Calculated properties

According to DFT-r2SCAN, Y2Pd5SiGe [P4mm, #99] has a formation enthalpy of -0.9 eV atom⁻¹.

According to r2SCAN+rVV10, Ga4B2N4AsP [Cm] has a formation enthalpy of -0.5 eV atom⁻¹.

According to DFT-r2SCAN, Sn2Ge4Te3S3 [Pm, #6] (remark: doubtful: it includes the strain energy of another functional's geometry) has a formation enthalpy of -0.2 eV atom⁻¹.

At the DFT-HSE06 level, ordered BaMg2Sb0.5As0.5Bi [Cm, #8] shows a formation enthalpy of -0.9 eV atom⁻¹.

At the PET-MAD-S 1.6 (machine-learned potential) level, Y2Au2ZnHg2 [Cm] shows a formation enthalpy of -0.6 eV atom⁻¹.

At the MACE-MPA-0 (machine-learned potential) level, MnCo2Ni2Pt3 intermetallic [Cm, #8] shows a formation enthalpy of -0.1 eV atom⁻¹.

At the mBEEF level, Ba6Mg6In4GaGe [P-62m, #189] shows a formation enthalpy of -0.3 eV atom⁻¹.

At the BEEF-vdW level, B4AlSb2PAs2 [Imm2, #44] shows a formation enthalpy of 0.2 eV atom⁻¹.

According to DFT-PBEsol, Zr3SiGe2 [C2/c, #15] has a formation enthalpy of -0.9 eV atom⁻¹.

According to DFT-r2SCAN, KRbCo4Se4 [Cmmm] (remark: doubtful: it relaxed to a cell whose proportions differ from the given one's by over 8%) has a formation enthalpy of -0.6 eV atom⁻¹.

According to PET-OMat-S (machine-learned potential), Sn2Si5C6Ge [Cm] has a formation enthalpy of 0.2 eV atom⁻¹.

At the SCAN level, HgGa2Te2Se2 [P1, #1] (remark: doubtful: it includes the strain energy of another functional's geometry) shows a formation enthalpy of -0.4 eV atom⁻¹.

At the DFT-r2SCAN level, Fe5Co4Pd intermetallic [P4/m, #83] shows a formation enthalpy of -0.2 eV atom⁻¹.

At the SG4 level, Ag2CdGeS4 [Pna2_1, #33] (remark: doubtful: it includes the strain energy of another functional's geometry) shows a formation enthalpy of -0.3 eV atom⁻¹.

At the DFT-PBEsol level, HfZr2Pt3Al3 intermetallic [Amm2, #38] shows a formation enthalpy of -1.1 eV atom⁻¹.

According to MS1, Ca4ZnO5 [I4] (remark: doubtful: it includes the strain energy of another functional's geometry) has a formation enthalpy of -2.7 eV atom⁻¹.

At the WC level, PbCaZnS3 (lead calcium zinc sulfide) [Cmcm, #63] (remark: doubtful: it includes the strain energy of another functional's geometry) shows a formation enthalpy of -1.1 eV atom⁻¹.

According to rev-vdW-DF2, a two-dimensional structure of AgSCO3F3 [R-3, #148] (1-layer) has a formation enthalpy of -1.3 eV atom⁻¹.

At the DFT-PBEsol level, Mg2Y3Ag intermetallic [P4/mmm, #123] shows a formation enthalpy of -0.2 eV atom⁻¹.

According to optB88-vdW, Cr2WMoN4 [P3m1] (remark: doubtful: it includes the strain energy of another functional's geometry) has a formation enthalpy of -0.6 eV atom⁻¹.

According to DFT-HSE06, Ca5Zn4Ga intermetallic [P4/mmm, #123] (remark: doubtful: it includes the strain energy of another functional's geometry) has a formation enthalpy of -0.2 eV atom⁻¹.

At the BEEF-vdW level, MnCrFe4Pt2Pd4 [P-1, #2] (remark: doubtful: it includes the strain energy of another functional's geometry) shows a formation enthalpy of 0.0 eV atom⁻¹.

According to DFT-r2SCAN, Ba2Ca2SbBiS [I4mm, #107] has a formation enthalpy of -1.6 eV atom⁻¹.

At the DFT-PBEsol level, Mo2CoNi2Si4 (molybdenum cobalt nickel silicide) [P-3m1, #164] shows a formation enthalpy of -0.2 eV atom⁻¹.

At the DFT-PBEsol level, tellurium trioxide (TeO3) [R-3c, #167] shows a formation enthalpy of -0.9 eV atom⁻¹. Experimentally, it has a formation enthalpy of -348 kJ/mol (298 K).

According to DFT-r2SCAN, Ti3Cu [P4/mmm] has a formation enthalpy of -0.1 eV atom⁻¹.

At the DFT-HSE06 level, CsPbBiCl6 (cesium lead bismuth chloride) [P312, #149] shows a formation enthalpy of -1.4 eV atom⁻¹.

At the PET-OMat-S (machine-learned potential) level, In4Au8BiSb3 (indium gold bismuth antimonide) [Fmm2, #42] shows a formation enthalpy of -0.1 eV atom⁻¹.

According to DFT (LDA), ordered In0.2Ga0.4Al0.4N [I4mm, #107] (remark: doubtful: it includes the strain energy of another functional's geometry) has a formation enthalpy of -0.7 eV atom⁻¹.

According to optB86b-vdW, HgTl intermetallic [Pm-3m, #221] (remark: doubtful: it includes the strain energy of another functional's geometry) has a formation enthalpy of 0.0 eV atom⁻¹.

At the PET-OMat-S (machine-learned potential) level, Ir4SbAs3S4 [R3, #146] shows a formation enthalpy of -0.5 eV atom⁻¹.

According to DFT-r2SCAN, Ga2Al5N7 (gallium aluminum nitride) [Imm2, #44] has a formation enthalpy of -1.3 eV atom⁻¹.